| Crystal | Symmetry | Functional | Result | observed |
|---|---|---|---|---|
| NaPd2H2 | P6/mmm | r²SCAN | Fermi-level DOS projected onto H s states 0.028 per eV per atom of any kind | - |
| fcc Fe₂₃B₆ | - | r²SCAN | D_calc 7.39 g/cm^3; energy relative to competing phases 33 meV atom⁻¹; energy of cohesion 5.10 eV atom⁻¹; density of states at the Fermi level 0.51 per eV per atom | density = 7.38 g/cm³ (theoretical density) |